First-principles data

CCSD(T) with measured sublimation enthalpies and rev-vdW-DF2's formation energy of the solid gives the reaction Ru(tmm)(CO)3(g) + 6 Al(C2H5)3(g) → RuAl6(s) + CH3C(CH2)CH3(g) + 10 C2H4(g) + 8 C2H6(g) + 3 CO(g) (tmm: trimethylenemethane) a reaction enthalpy at 298 K of 0.43 eV.
scalar-relativistic MP2 gives a free pair of neutral magnesium and krypton atoms (lowest electronic state found, relative to the separated-atom limit) (remark: not checked against measurements) an E_int at R = 3 Å of 0.264 eV, an E_int at R = 3.25 Å of 0.134 eV, an E_int at R = 3.5 Å of 0.060 eV and an E_int at R = 3.75 Å of 0.021 eV.
r2SCAN ΔSCF on HSE06 geometries gives a Si atom (bonded to 3 O at 1.58 to 1.63 Å and 1 F at 1.59 Å; bonded to the added F; 4.4 Å into the amorphous SiO2 from the interface) at an O vacancy with added F (charge -1; 3.8 Å into the amorphous SiO2 from the interface) in a stack of SiO₂/strained-Si₀.₇₅Ge₀.₂₅(001) (in-plane lattice constant of Si) (remark: atoms' shifts narrowly missed their lab check; one small model of the interface; the alloy is an ordered stand-in; the frozen core made Si's shifts 12% too large in test molecules; includes this model's interface dipole) a ΔE_B(Si 2p) with respect to the mean E_B inside the Si₀.₇₅Ge₀.₂₅ without the defect of 3.99 eV.
DD-PBE0 on HSE06 geometries predicts that F on O's site next to interstitial F in alpha-quartz SiO2 in P3221 (charge -1, spin 1/2, about C1 symmetry, nucleus: Si with 3 O at 1.63 to 1.65 Å, with the most spin) (remark: this charge is never the stable one) has a net spin within the atom's Voronoi cell of 0.581 electrons.
DLPNO-CCSD(T)/CBS//B3LYP-D4 plus ωB97M-V/SMD solvation gives the H₃PO₄ + Ti(OH)₃(NH₂) reaction leading to NH₃ + Ti(OH)₃(OP(O)(OH)₂) in an aqueous medium (purely implicit solvation in pure water, undissociated molecules at 1 M) (remark: checked against only a few measurements) a change in Gibbs energy on reaction at 25 °C of 3.9 kJ mol⁻¹.
transition-state theory on optB88-vdW//r2SCAN+rVV10 gives HfCl4 adsorbed on a full inhibitor layer of trichloro(propyl)silane (bound by Si(nPr)Cl3 → SiC3H7Cl* + 2 Cl*; 1.3 per nm²) on clean ruthenium (0001) surface (supercell area 1.57 nm², p_gas = 10 Pa) (remark: not checked against measurements; the inhibitors move aside, over an unknown barrier; with estimated vibrations) a log10 θ_mol,eq (fractional, non-reactive) at 250 °C of 0.0.
LAK on r2SCAN geometries predicts that 4H-SiC (P63mc) with Ge on 1.56% of the Si sites (7.6×10²⁰ cm⁻³) (periodic array of neutral dopants, site beside 4 C (hexagonal), at the undoped r2SCAN lattice, site symmetry 3m, no spin-orbit coupling) (remark: not checked against measurements; another form is close in energy, and other methods may prefer it) has a zone-folding-corrected conduction-band group velocity relative to the undoped band's, at the Fermi level that one electron per dopant would give of 1, a Bloch character of the unfolded conduction band at the filling level for one electron per dopant atom of 99 %, a Ge-derived fraction of the conduction band (CB) at the nominal Fermi level for one electron per impurity of 1.2 % and a replaced-atom character of the undoped conduction band at the energy corresponding to a filling of one electron per dopant of 1.2 %.
r2SCAN+rVV10 gives the band of the torsion of CH3 bonded to C (mixed with the skeletal bend at Hf bonded to three N and O; skeletal bend at N bonded to two C and Hf; one mode per cell) at the reacting site after the step O-H* + Hf(NEtMe)4 → O-Hf(NEtMe)3* + HNEtMe on Si(100)-(2×1) with coadsorbed OH and H (one pair per dimer, all OH along one edge of the dimer row) (computational cell 1.2 nm² in area) (remark: the product may have lower forms) a band position (harmonic approximation) of 318 1/cm and a harmonic wavenumber with deuterium substituted for hydrogen of 270 1/cm.
a collision-limit estimate on ωB97M-V//PBE0-D3(BJ) gives the gas-phase reaction ReBr(CO)5 → Re(CO)5 + Br (remark: not checked against measurements) a log10 of the upper limit to the high-pressure-limit rate constant (s⁻¹) at 200 °C of -17.0, a log10 of the upper limit to the high-pressure-limit rate constant (s⁻¹) at 300 °C of -11.1 and a log10 of the upper limit to the high-pressure-limit rate constant (s⁻¹) at 400 °C of -6.9.
r2SCAN+rVV10 gives the reaction Ga* + 3 HCl(g) + NH3(g) → Ga vacancy holding 3 H + GaCl3(NH3)(g) at a top Ga atom (originally bonded to 3 O) on clean β-Ga₂O₃(010) surface (periodic surface cell, 1.37 nm² in area) (remark: not checked against measurements; the surface is metastable, as it has a lower form) an overall reaction energy per removed atom of -5.38 eV.
r2SCAN+rVV10 predicts that a slab model of the orthorhombic Pca21 HfO₂ (110) surface (free-standing, 8 cation layers) (polar axis along c, 5 H₂O adsorbed on each surface per 36 Å² cell) (remark: not checked against measurements) has an E − E_ref (ref.: bulk monoclinic P21/c with isolated H₂O at 0 K) of -226.1 meV per cation and an energy of the parent bulk crystal relative to the bulk monoclinic (P21/c) phase of 44.8 meV per cation.
PBEsol on HSE06 geometries predicts that germanium replacing silicon complexed with a nitrogen monovacancy in beta-Si₃N₄ in P6₃/m (charge -2, spin 1/2, on the N site with 3 Si at a mean 1.74 Å, about Cs symmetry, nucleus: N with 2 Si at 1.66 to 1.67 Å and 1 Ge at 2.15 Å, 2.15 Å from the atom with the most spin, mean of 2 alike) has an isotropic hyperfine parameter A_iso of ¹⁴N of 35.5 MHz, a ¹⁴N anisotropic hyperfine constant b (A∥ = a + 2b) of 3.83 MHz, a ¹⁴N nuclear quadrupole coupling constant of -1.59 MHz and a net spin within the atom's Voronoi cell of 0.093 electrons.